{"formula": "amorphous oxide of In and Zn in the atomic ratio 1:3", "case": "O atom (neighbours Zn at 1.94 Å (which has 4 O), In at 2.03 Å (5 O), Zn at 2.06 Å (4 O), Zn at 2.09 Å (6 O); 2.53 Å from the defect) at interstitial H (charge -1; as H on metal; nearest metals Zn at 1.7 Å, Zn at 1.7 Å, Zn at 2.9 Å, In at 2.9 Å and Zn at 3.1 Å)", "xc": "LAK ΔSCF on r²SCAN geometries", "remark": "not checked against measurements; a learned potential made the glass; usually not the lowest form at this charge; without the cell's charged background, about 0.2 eV higher per unit of positive charge", "O 1s XPS binding energy shift vs. the mean over O atoms in the defect-free film [eV]": -0.56}
{"formula": "clean m-HfO2(-111)", "case": "O atom (bonded to Mo, and to Hf of the surface) of intact adsorbed MoO2Cl2, coverage = 0.76/nm2", "xc": "HSE06 ΔSCF on r²SCAN+rVV10 geometries", "remark": "not checked against measurements", "O 1s CLS vs. Mo-bonded O in gas-phase MoO2Cl2 [eV]": -2.37}